Within PET-MAD-S 1.6 (machine-learned potential), a (001)-oriented surface of rutile IrO2 (slab thickness = 6.3 Å) is found to have a surface energy per unit area of 2.83 J/m².
As at the S position (AsS) in BrSSb (Pnma) (sublattice concentration 1/8) was studied in PBE+D3(BJ) (remark: doubtful: the moment doesn't fit the electron count, so bands are partly filled on this k-mesh), where its total magnetic moment per cell equals 0.877 μB and its max. atomic spin moment m_s equals 0.142 μB.
A neutral As vacancy (next to 1 Al and 3 In) in In2AlPAs2 (Cm) (36-atom cell, from the pure elements) was studied in GGA-PBE, where its defect formation enthalpy ΔH_f equals 2.61 eV.
CoMnNi (P3m1) was studied in MACE-MPA-0 (machine-learned potential), where its mean atomic volume equals 10.9 Å³ per atom.